Computed values

[LDA] rhombohedral Cd4CsP3 (R-3m, #166): isotropic shear modulus μ (Hill approximation) = 26.47 GPa, polycrystalline Young's modulus (Hill) = 68.73 GPa, single-crystal elastic constant C11 = 99.36 GPa, single-crystal elastic constant C12 = 49.00 GPa, single-crystal elastic constant C13 = 33.85 GPa, single-crystal elastic constant C33 = 84.60 GPa